First-principles data

tetragonal MgFe2SiP (I4mm, tetragonal) was studied in SevenNet-l3i5 (machine-learned potential), where its lowest optical phonon at the zone centre (negative if imaginary) equals 155.9 cm⁻¹.
Within DFT-PBEsol, Zr3Cd3Cu2 (P-62m) is found to have a density of states within about 0.2 eV of the Fermi level of 0.868 states/eV per atom, a shear modulus (Hill average) of 25.58 GPa, a Young's modulus (Hill average) of 71.00 GPa, an elastic constant C11 of 140.4 GPa, an elastic constant C12 of 98.66 GPa and an elastic constant C13 of 93.44 GPa.